Calculations on the reaction O-H* + WF6 → O-WF5* + HF at a full inhibitor layer of acetic acid (bound by AcOH + OH* → C2H3O2* + H2O; 5.4 per nm²) on amorphous Al2O3 with 7.2×10¹⁴ OH/cm² (1.11 nm² cell) with HSE06-D3(BJ)//r2SCAN+rVV10 (remark: not checked against measurements; an unconfirmed saddle; one patch of a glass that a learned potential made; the reference layer relaxed to a lower form; the slab has a lower form) yield a ΔE‡ relative to the separated reactants of 2.30 eV, an activation energy Ea referenced to the adsorbed state of 2.76 eV and a shift of the transition-state energy by the inhibitor, inhibited less uninhibited surface, each at its best site of 3.00 eV.

Calculations on amorphous InGaZnO4 (quenching rate = 270 K/ps) with one O atom replaced by N (at an O site originally bonded to Zn at 1.93 Å, In at 2.06 Å, In at 2.13 Å) with HSE06 (relaxed in HSE06) (remark: a learned potential made the glass; not checked against measurements, and a related check on crystals missed; the RPA puts such levels lower in energy; one site in one model; includes a lasting rearrangement of the glass) yield a transition level ε(+/-) measured down from the CBM of 0.46 eV.

Calculations on the appearance of Cl⁺ from gaseous GaCl2(NH3) under electron impact (co-products: GaCl(NH3) + 2 e⁻) with B2GP-PLYP-D3(BJ)//ωB97X-D3(BJ) (remark: not checked against measurements) yield a thermodynamic threshold energy at 0 K of 15.43 eV.

With r2SCAN-D4/SMD//B3LYP-D4 with no outer waters, we obtain for the aqueous conversion of [Fe(CN)4(H2O)2]⁻ (octahedral, doublet, ligand bound by 4 C) to [Fe(CN)4(H2O)2]⁻ (octahedral, sextet, ligand bound by 4 C) (ligand, in any protonation state: cyanide) (remark: not checked against measurements) a ΔG° at 25 °C of 99.1 kJ/mol.